DFT results

Within r2SCAN, Re3N (P-6m2) (no spin) is found to have an energy of formation of -0.10 eV per atom.
calcium bromide chloride (CaBrCl) (F-43m) was studied in PBE, where its energy of formation equals -2.25 eV per atom.
Within r2SCAN, MnFeO2(OH)2 (P21) is found to have an energy of formation of -1.57 eV per atom.
Hg3TeI (C2/m) was studied in vdW-DF-cx, where its energy of formation equals -0.09 eV per atom.
K2CoBr4 (P21/m) was studied in r2SCAN+rVV10, where its energy of formation equals -1.41 eV per atom.
TiHg (P4/nmm) was studied in r2SCAN, where its energy of formation equals -0.04 eV per atom.
Within r2SCAN+D4, GeTe (P-43m) is found to have an energy of formation of -0.01 eV per atom. In experiments on GeTe (R3m), the formation enthalpy is -7.8 kcal/mol (298 K).
Within r2SCAN, ZrMn2Fe3P3 (Amm2) is found to have an energy of formation of -0.63 eV per atom.
Within PBE, MgCuP (Pnma) is found to have an energy of formation of -0.45 eV per atom.
Within r2SCAN+rVV10, CoMnI (F-43m) is found to have an energy of formation of 0.40 eV per atom.
CuAl2-type Ta2Ni was studied in PBE, where its energy of formation equals -0.25 eV per atom.
PbHfSe3 (P21/m) was studied in r2SCAN+rVV10, where its energy of formation equals -1.14 eV per atom.
half-Heusler LiMgSb was studied in PBE, where its energy of formation equals -0.39 eV per atom.
Within r2SCAN+U, tetragonal spinel Mn2FeO4 is found to have an energy of formation of -1.90 eV per atom.
AgCuO2 (Pmna) was studied in PBE, where its energy of formation equals -0.34 eV per atom.
CaNbVO6 (Cm) was studied in r2SCAN, where its energy of formation equals -2.95 eV per atom.
NaNi3O6 (C2/m) was studied in r2SCAN+U, where its energy of formation equals -1.04 eV per atom.
Within r2SCAN, W5BP2 (I4/mcm) is found to have an energy of formation of -0.10 eV per atom.
YVB4 (Pbam) was studied in r2SCAN, where its energy of formation equals -0.77 eV per atom.
Within r2SCAN+rVV10, CsNaPbO3 (C2/c) is found to have an energy of formation of -1.44 eV per atom.
Within r2SCAN, FeSn2S5 (C2221) is found to have an energy of formation of -0.43 eV per atom.
Within r2SCAN+U, sodium ferrite (NaFeO2) (Pmc21) is found to have an energy of formation of -1.77 eV per atom. As measured, NaFeO2 (orthorhombic, Pna21) has a formation enthalpy of -698.3 kJ/mol (298 K).
Within r2SCAN, PrAuAs2 (Cmce) is found to have an energy of formation of -0.87 eV per atom.
Within r2SCAN+U, CaFeCrO4 (Pnma) is found to have an energy of formation of -2.45 eV per atom.